WTiLi₂O₆ (#146) / PBEsol+U (remark: doubtful) / electron band mass 1.36 m₀
defect chalcopyrite mercury gallium selenide / WC / electron band mass 0.11 m₀